Calculated properties

* hydroxylated (101) face of α-cristobalite SiO₂ with 4.9 OH nm⁻² present as single silanols, band of the bend of OH bonded to Si (mixed with the Si-O stretch of OH bonded to Si; motion of the slab's own bonds; the higher in wavenumber of 2 such; one mode per cell) at the reacting site after the step O-HfCl3* + H2O2 → O-HfCl2(OOH)* + HCl (earlier: HfCl4 binds at O-H and loses Cl as HCl), 1.6 nm² cell: PBEsol (remark: not checked against measurements; the product may have lower forms; rough, from few k-points) infrared intensity (per cell, summed over both in-plane directions) 34 km/mol
* amorphous Si₃N₄ with one added W atom, charge 0, mean over cells: r²SCAN (remark: not checked against measurements; a learned potential made the glass; the guest binds to a flaw of the glass in some cells; a saddle is unconfirmed; a lower path may be missing; the glass settles at the lowest site, which raises the barrier) barrier to migrate 10 Å from its lowest site 5.13 eV
* bare β-Mo2N(001), ordered monolayer of the carboxylic acid C19H38O2 (R-COOH → RCOO* + ½ H2, R = octadecyl): rev-vdW-DF2 (remark: this kind of calculation missed its lab check; r2SCAN+rVV10's magnetism here may be an artefact) packing density with the lowest energy per molecule (out of 3.69 and 5.54) 5.54 molecules/nm²
* tetragonal N₅Ta₄ in #87, Irᵢ: r²SCAN (remark: not checked against measurements) solution energy (against bulk Ir) 4.45 eV
* H₂O* → OH* + H* elementary reaction on Si-terminated IrSi ((011) facet, axes b < a < c) with an Si precoverage of 15.3 per nm², 1.57 nm² cell: harmonic transition-state theory on RPBE//rev-vdW-DF2 (remark: the surface itself rearranges; the layer is metastable) log10 of the forward rate constant in s⁻¹ (200 °C) 11.6, log10 of the forward rate constant in s⁻¹ (300 °C) 11.7, log10 of the forward rate constant in s⁻¹ (400 °C) 11.8, log10 of the backward rate constant in s⁻¹ (300 °C, per site at unit coverages) -4.0
* hexagonal tantalum nitride (TaN) in #189, vacancy-mediated rhodium diffusion, on Ta's site, paired with a vacancy of Ta, rich limits set by the pure elements or spontaneous vacancies, ignoring other compounds: r²SCAN (remark: this method missed its lab check; may not be converged with the cell's size; diffusion in real samples may be far faster) activation energy of diffusion with equilibrium vacancies (Ta-rich) 6.28 eV, activation energy of diffusion with equilibrium vacancies (N-rich) 3.58 eV
* non-crystalline In-Zn oxide of metal composition In:Zn = 5:1, O atom (bonded to 2 In and 2 Zn; 3.54 Å from the defect) at an O vacancy with one H 3.4 Å away (charge -1; as H on metal; the missing O was bonded to 3 In and 1 Zn; the metals nearest to the vacant site are In at 1.7 Å, In at 2.0 Å, In at 2.4 Å, In at 2.5 Å and Zn at 3.7 Å): LAK on r2SCAN geometries (remark: such values missed their lab check; a learned potential made the glass; the structure isn't a minimum in HSE06; it may ionize in a larger cell; metals trap two of the electrons, and in HSE06 such forms are almost never as stable as charge +1) quadrupole coupling C_Q of ¹⁷O -1.92 MHz
* rutile tin dioxide, Sb_Sn-V_Sn, charge -2, spin 1/2, about C1 symmetry, nucleus: O with 2 Sn at 2.06 to 2.09 Å, with the most spin: HSE06 (remark: not fully relaxed) principal ¹⁷O hyperfine value (smallest in size) 81.0 MHz, principal ¹⁷O hyperfine value (middle in size) 85.0 MHz, principal ¹⁷O hyperfine value (largest in size) -317 MHz, core-polarization part of the isotropic ¹⁷O hyperfine coupling 114 MHz
* bare (0001) face of beta-Si₃N₄, surface N atom (bonded to 3 Si; 0.4 Å below the adsorbate-free surface's top heavy atom; one of 2 alike) beside reacted NF3 (split into N (on N) and 3 × F (on Si)), coverage 0.67 per nm²: PBEsol ΔSCF on r2SCAN+rVV10 geometries (remark: its lab check passed, but had no case like this; the surface is metastable, as it has a lower form; other products may be lower) core-level N 1s binding energy (from the vacuum level of the adsorbate-free surface, calibrated to one measured line) 402.66 eV, core-level N 1s binding-energy shift (relative to the substrate's own line) -0.15 eV
* breaking of the Si–O bond by an aqueous H₂PO₄⁻ ion in a Si(NH₂)₃-OSiH₃ cluster representing silicon oxynitride, 3 further explicit waters, etchant at 1 mol/L, associative path: r2SCAN-D4/SMD//B3LYP-D4 (remark: this method missed its lab check; the change with temperature is unreliable; probably overstates the barrier, as another protonated group would leave first) log10 of the Eyring rate per bond in s⁻¹ (80 °C, 1 mol/L of etchant) -1.3, log10 of the Eyring rate per bond in s⁻¹ (160 °C, 1 mol/L of etchant) 1.5
* decomposition of adsorbed Ru(CH₃CH(CH₂)CH₃)Cl₃ to adsorbed RuCl₃ and CH₃CH(CH₂)CH₃ species on the Al/Ru-terminated (110) surface of RuAl: harmonic transition-state theory on r2SCAN+rVV10//rev-vdW-DF2 (remark: the same calculation in rev-vdW-DF2 missed its lab check on barriers; the slab's lower magnetic state isn't used) log10 of the forward rate constant in s⁻¹ (200 °C) 5.0, log10 of the forward rate constant in s⁻¹ (300 °C) 6.6, log10 of the forward rate constant in s⁻¹ (400 °C) 7.7, log10 of the backward rate constant in s⁻¹ (300 °C, per site at unit coverages) 8.5
* reaction 3 MoO2Br2(g) + 4 SiH4(g) → Mo(s) + 2 MoOBr3(g) + 4 SiO(g) + 8 H2(g): r2SCAN+rVV10//rev-vdW-DF2 (remark: this method missed its lab check, putting depositions too far uphill) electronic reaction energy 6.88 eV, reaction free energy with each gas at 1 bar (200 °C) 2.10 eV, reaction free energy with each gas at 1 bar (300 °C) 1.18 eV, reaction free energy with each gas at 1 bar (400 °C) 0.25 eV
* rhombohedral BTO, W_Ba, with the pure elements as reservoirs: rev-vdW-DF2 with HSE06 band edges (remark: not checked against measurements) formation energy with Fermi level in mid gap 3.43 eV, most stable charge with Fermi level in mid gap 4 e
* clean (110) surface of InAs, F atom (in F5W; bonded to W; F-W 1.90 Å; one of 4 alike) of the adsorbed product of the step WF6 → WF5* + F*, coverage 0.64 per nm²: r2SCAN on r2SCAN+rVV10 geometries (remark: the product may have lower forms) Bader charge of F (ground state) -0.68 e, range of the initial-state F 1s shifts over the like atoms (highest less lowest) 0.31 eV
* amorphous In-Ga oxide (In:Ga = 1:1), In atom (bonded to 5 O; 3.95 Å from the defect) at interstitial H (charge -1; as H on metal; nearest metals Ga at 1.5 Å, Ga at 2.6 Å, Ga at 2.9 Å, In at 2.9 Å and Ga at 3.0 Å): r²SCAN (remark: not checked against measurements; a learned potential made the glass; usually not the lowest form at this charge; includes a lasting rearrangement of the glass; without the cell's charged background, about 0.2 eV higher per unit of positive charge; with the core hole its sign may differ) initial-state In 1s binding-energy shift (relative to its element's mean in the defect-free film) -0.18 eV, initial-state In 1s binding-energy shift (relative to the same atom without the defect) -0.01 eV
* interstitial-type H defect near the interface of an orthorhombic Hf₀.₅Zr₀.₅O₂(100) layer on non-crystalline Al₂O₃, 6.5 Å into the orthorhombic Hf0.5Zr0.5O2 from interface 1, bonded to 1 O at charge +1, bonded to 1 Hf + 1 Zr at charge -1: TASK (remark: one site in one model; the H stays a proton, with its electrons on the stack's own atoms; its depth differs with its charge; the same calculation in HSE06 missed its lab check) effective correlation energy U (charge 0) -2.99 eV